PbBiVO<sub>5</sub> (C2/m) / DFT-HSE06 / computed E<sub>g</sub>^dir 3.93 eV / computed electronic band gap E<sub>g</sub> with SOC included 3.48 eV